r2SCAN meta-GGA run on Sc5PBi4 (Immm) finished: crystallographic density Dx = 7.126 g/cm^3, mean NN distance = 2.883 Å, cell length a = 4.099 Å, unit cell dimension b = 5.913 Å, c lattice constant = 20.99 Å, avg. NN distance at the P site (6 neighbors) = 2.798 Å
BLYP run on Pb5S2SeTe2 (I4mm, No. 107), +2.4% biaxial strain in the (110) plane (remark: doubtful) finished: directional harmonic mean hole mass ⟨1/mh*⟩⁻¹ = 0.389 m₀
r2SCAN meta-GGA run on Ir4CoAl5 (P4/mmm, No. 123), +2.4% biaxial strain in the (001) plane, other dimensions held finished: reflectance R at λ = 589 nm = 48.53 %, refractive index at a wavelength of 589 nm = 2.785, k (589 nm) = 2.705, refractive index at a wavelength of 193 nm = 2.555, k (193 nm) = 1.429
DFT-LDA run on chalcopyrite AgGaSe2 (I-42d), +3.38% shear strain between [001] and [110] finished: strong optical absorption onset E_onset at 10 μm⁻¹ = 1.711 eV, reflectance R at λ = 589 nm = 35.72 %, refractive index at a wavelength of 589 nm = 3.562, k (589 nm) = 1.163, refractive index at a wavelength of 193 nm = 1.852, k (193 nm) = 2.141; vs measured: unstrained AgGaSe2 (chalcopyrite, I-42d): refractive index 2.57
r2SCAN meta-GGA run on CaPtN (P42/mmc) finished: density of electronic states g(E) within roughly 0.2 eV on either side of the Fermi level = 0.285 states/eV per atom, Hill shear modulus = 49.16 GPa, modulus of elasticity (Hill average) = 129.3 GPa, C11 = 336.3 GPa, C12 = 99.76 GPa, C13 = 49.25 GPa
HSE06 hybrid DFT run on SrLa2SnO6 (R-3, No. 148) finished: volume per atom = 15.7 Å³ per atom
PET-OMat-S (machine-learned potential) run on Mn3N2 (I4/mmm, No. 139), -3% uniaxial strain along [001] (remark: not the ground state) finished: volume per atom = 9.6 Å³ per atom
HSE06 hybrid DFT run on Zr3TiSe2Te6 (P2/m, No. 10) (remark: doubtful: it includes the strain energy of another functional's geometry) finished: formation energy per atom = -1.12 eV per atom
r2SCAN meta-GGA run on TaNb7 (I4/mmm, No. 139) (remark: without LO-TO splitting) finished: highest phonon wavenumber at q = 0 (without LO–TO splitting) = 214 cm-1
HSEsol run on LiYBr4 (P2/m, No. 10), +2% uniaxial strain along [010] finished: theoretical minimum direct band gap = 4.275 eV
BEEF-vdW run on Ni3PtAg5 (Imm2), no spin finished: theoretical Eg = 0.00 eV
DFT (PBEsol) run on Zr8FeCoZn2 (I4/mmm, No. 139) finished: polycrystalline transverse sound velocity = 2.495 km s⁻¹, θD from elastic constants = 314.2 K
SOGGA run on Hg2Zn3Se4Te (R3m, No. 160), at 2 GPa finished: volume per atom = 24.9 Å³ per atom
r2SCAN meta-GGA run on Ta5C3P2 (R-3m, No. 166), +3% uniaxial strain along [0001] finished: volume per atom = 13.0 Å³ per atom
r2SCAN-L run on CoNi3Ge2 (P4mm, No. 99), +2.4% biaxial strain in the (001) plane finished: reflectance R at λ = 589 nm = 58.32 %, refractive index at a wavelength of 589 nm = 2.822, k (589 nm) = 3.532, refractive index at a wavelength of 193 nm = 1.324, k (193 nm) = 1.882
HSE06 hybrid DFT run on Ta2Ir5Co (Amm2, No. 38), +1% biaxial strain in the (001) plane finished: density of electronic states g(E) within roughly 0.2 eV on either side of the Fermi level = 0.267 states/eV per atom